{"formula": "layered perovskite Sr2RuO4", "sg": "I4/mmm", "xc": "vdW-DF3-opt1", "density of electronic states g(E) within roughly 0.4 eV on either side of the Fermi level [states/eV per atom]": 0.472}